cubic ordered SnSe0.75S0.25 [Pm-3m, cubic], +3.6% biaxial strain in the (111) plane, other dimensions held
functional: GGA-PBE
mean nearest-neighbour distance: 3.075 Å
shortest bond length from S to its first coordination sphere: 3.075 Å
longest S–X distance (X = first-shell neighbor): 3.075 Å

hcp Cu [P63/mmc], +3% uniaxial strain along [11-20], other dimensions held
functional: MACE-MPA-0 (machine-learned potential)
lowest q = 0 optical phonon frequency ν_opt (minus sign if imaginary): 98.86 cm-1

SnO2 [P3221]
functional: HSE06@PBE
calculated lowest direct bandgap: 3.288 eV
measured: SnO2 (rutile, P42/mnm): band gap 3.7 eV

trigonal CdHgZnTe3 [P3m1, trigonal]
functional: Stillinger-Weber (force field)
lowest q = 0 optical phonon frequency ν_opt (minus sign if imaginary): 38.70 cm-1